Simulation summary

Cl6 Na1 Np1 Tl2 (space group C2/m) | r2SCAN+U | saturation magnetic polarisation J_s: 0.15 T
Tl5LaCl8 (space group I-4) | r2SCAN+rVV10 | occupation n_6s per Tl atom: 1.9 | thallium 6s band centre (filled states only, valence band top at zero): -3.02 eV | occupation n_6p per Tl atom: 0.8 | occupation n_5d per La atom: 1.5 | occupation n_4f per La atom: 0.2 | lanthanum 4f band centre (filled states only, valence band top at zero): -1.63 eV
Cd1 La1 Rb1 S3 (space group Cmcm) | r2SCAN + SOC | spin-splitting energy ΔE (VB): 0.00 meV | valence-band linear Rashba/Dresselhaus spin-splitting coefficient: 0.00 eV Å | spin-splitting energy ΔE (CB): 0.00 meV | conduction band spin splitting parameter α_c: 0.00 eV Å
Ag2 P1 Rb1 S4 (space group I4̄2m) | r2SCAN+rVV10 | NN P–S separation: 2.05 angstrom | NN Ag–S separation: 2.60 angstrom | NN Rb–S separation: 3.22 angstrom
Cr1 O6 Ti1 Zr1 (space group P4₂nm) | r2SCAN+U | m_n* parallel to the (001) plane: 5.1 m_0 | electron effective mass along c: 3.7 m_0
Bi5 Ge2 Sr4 (space group P2/m) | r2SCAN+rVV10 | wavelength at the reflectance minimum: 720 nm | reflectance at the dip minimum: 47 %
Eu4 F10 K1 (space group I4/m) | r²SCAN | DOS at the Fermi level: 1.10 per eV per atom
C2 Ca1 Co1 Ru1 (space group I4̄m2) | r²SCAN | plasma frequency: 3.87 eV | rms Fermi velocity ⟨v_F²⟩^(1/2): 4.65 ×10⁵ m/s | λ × ρ_0: 16.2 ×10⁻¹⁶ Ω m² | minimum plasma energy ħω_p: 3.28 eV | maximum plasma frequency: 4.14 eV | resistivity × MFP along the best axis: 14.3 ×10⁻¹⁶ Ω m²